Simulation summary

- chalcopyrite AgInTe₂, at a pressure of 4 GPa: HSE06 change in volume -7.869 %
- GePBr [No. 186], at a pressure of 2 GPa: r²SCAN+D3(BJ) change in volume -5.557 %
- Pt₃ZrTeSe₇ [No. 156], at a pressure of 2 GPa: r²SCAN+D3(BJ) change in volume -5.338 %
- BaAl₂Ga₂O₇ [No. 176], at a pressure of 4.5 GPa: HSE06 change in volume -2.631 %
- TiNi₃SiGe [No. 187], at a pressure of 4 GPa: r²SCAN change in volume -2.216 %
- Ag₆AsPS₆ [No. 146], at a pressure of 0.5 GPa: r²SCAN change in volume -1.524 %
- TiPt2S2Se4 [P3m1], at 1 GPa: r²SCAN+D3(BJ) change in volume -2.847 %
- Ta₆Mo [No. 139], at a pressure of 6 GPa: r²SCAN change in volume -2.670 %